First-principles data

formula  symmetry  method  shear modulus of elasticity [GPa]  elastic modulus (E) [GPa]  ν  density ρ [g/cm3]  hydrostatic bulk modulus [GPa]  A^U  experiment
HoCo2B2  I4/mmm  r²SCAN  118  284  0.20  8.79  151  0.39  -
berndtite (SnS2)  P-3m1, No. 164  r2SCAN+rVV10  22.6  56.0  0.24  4.39  25.2  5.4  density = 4.5 g/cm³ (288 to 298 K), bulk modulus = 27.9 GPa